Simulation summary

We ran PBEsol on HSE06 geometries on an Os atom occupying a Si lattice site in 4H-CSi (4H polytype, charge -1, spin 1/2, on the hexagonal site of Si, about Cs symmetry, nucleus: Si with 4 C at 1.85 to 1.90 Å, 3.09 Å from the atom with the most spin, mean of 2 alike) (remark: the isotropic part lacks core polarization) and found that its isotropic ²⁹Si hyperfine coupling a is -19.8 MHz and its axial ²⁹Si hyperfine coupling b (A∥ = a + 2b) is -1.22 MHz.